## interstitial Mo in amorphous Sc2O3, total charge +6, EF halfway between the band edges, sample mean over cells with the metal at each cell's lowest-energy site
PBEsol on r2SCAN geometries results
remark: not checked against measurements; a learned potential made the glass
heat of solution relative to bulk Mo: 0.34 eV
incorporation energy relative to an isolated Mo atom: -6.78 eV